First-principles data

When a recoiling Ga atom in GaSb (F-43m) (bonded to 4 Sb, 144-atom cell at 0 K, kicked along [-1 -0.72 0.65], 11° from pointing at a bonded neighbour, on a line that passes 0.5 Å from the Sb atom 2.6 Å ahead, one trajectory after a recoil of 15.7 eV) is calculated with PBEsol on r²SCAN geometries (remark: not checked against measurements; the pseudopotentials are a few % off in the closest collision), the potential energy over the perfect crystal's (at the trajectory's highest frame) is 10.83 eV. We ran r²SCAN molecular dynamics on a struck N lattice atom in GaN (P6$_3$mc, no. 186) (wurtzite phase, 15.7 eV PKA bonded to 4 Ga, 192 atoms, T = 0 K, launched ~3° off [11$\bar{2}$0] and 38° off the vector to a bonded neighbor, aimed to miss the N atom 3.2 Å ahead by 0.2 Å, one MD run) and found that its potential energy over the perfect crystal's (at 26.91 fs) is 11.92 eV, its potential energy over the perfect crystal's (at 38.41 fs) is 11.00 eV, its potential energy over the perfect crystal's (at 59.07 fs) is 12.07 eV, its potential energy over the perfect crystal's (at 88.78 fs) is 12.36 eV, its potential energy over the perfect crystal's (at 130.89 fs) is 11.48 eV and its potential energy over the perfect crystal's (at 195.81 fs) is 11.47 eV. We ran RPBE on r²SCAN geometries on a struck W lattice atom in WS$_2$ (2H phase, CN = 6 (S), 150-atom supercell, T = 0 K, r2SCAN+rVV10 lattice parameters, v₀ ∥ [-1 0.73 0.27 -0.02], 55° from a bond axis, miss distance 0.8 Å to the W atom 3.1 Å ahead, single MD trajectory, 51.4 eV PKA) (remark: not checked against measurements) and found that its potential energy over the perfect crystal's (at the trajectory's highest frame) is 38.07 eV. When a struck P lattice atom in GaP (F$\bar{4}$3m, no. 216) (PKA coordinated by 4 Ga, 144-atom supercell, 0 K, recoil direction [0.32 -0.48 1], 26° from the direction to a bonded neighbor, impact parameter 1.0 Å with the Ga atom 2.1 Å ahead, single trajectory, PKA energy 39.1 eV) is calculated with r²SCAN molecular dynamics (remark: may be off, as a trajectory didn't conserve energy well), the potential energy over the perfect crystal's (at 433.76 fs) is 16.36 eV, the potential energy over the perfect crystal's (at 653.52 fs) is 17.72 eV, the potential energy over the perfect crystal's (at 976.95 fs) is 13.59 eV and the potential energy over the perfect crystal's (at 1467.4 fs) is 10.43 eV. When a struck Al lattice atom in AlAs (F$\bar{4}$3m, no. 216) (4-fold coordinated by As, 144 atoms in the cell, 0 K, knock-on direction ≈3° from [$\bar{1}$$\bar{1}$$\bar{1}$] and 68° from an outward bond vector, As atom 4.2 Å ahead and 2.1 Å off that line, one run with recoil energy 9.09 eV) is calculated with r²SCAN molecular dynamics, the potential energy over the perfect crystal's (at 36.08 fs) is 4.89 eV, the potential energy over the perfect crystal's (at 54.34 fs) is 6.39 eV, the potential energy over the perfect crystal's (at 83.95 fs) is 7.08 eV, the potential energy over the perfect crystal's (at 122.91 fs) is 7.48 eV, the potential energy over the perfect crystal's (at 181.35 fs) is 6.81 eV and the potential energy over the perfect crystal's (at 273.87 fs) is 7.15 eV. We ran r²SCAN molecular dynamics on a struck P lattice atom in InP (F$\bar{4}$3m, no. 216) (E$_{PKA}$ = 17.2 eV, one run, T = 0 K, 144 atoms, CN = 4 (In), initial velocity ≈3° off [110] and 33° off the PKA→bonded neighbor vector, impact parameter b = 0.2 Å to P 4.2 Å ahead) and found that its potential energy over the perfect crystal's (at 4.38 fs) is 1.13 eV, its potential energy over the perfect crystal's (at 5.5 fs) is 1.83 eV, its potential energy over the perfect crystal's (at 7.84 fs) is 3.78 eV, its potential energy over the perfect crystal's (at 11.73 fs) is 7.07 eV, its potential energy over the perfect crystal's (at 17.72 fs) is 5.85 eV and its potential energy over the perfect crystal's (at 26.26 fs) is 4.64 eV. When a struck O lattice atom in Si$_2$N$_2$O (sinoite (c < b < a), bonded to 2 Si, 200-atom model, 0 K, kick ~3° from a bond line, into that neighbour, 3° from aiming at a bonded neighbour, 84° off c, trajectory line 0.1 Å from the Si atom 1.6 Å ahead, 51.4 eV knock-on, one trajectory) is calculated with DFT (r2SCAN) (remark: not checked against measurements; the pseudopotentials are a few % off in the closest collision), the potential energy over the perfect crystal's (at the trajectory's highest frame) is 40.14 eV.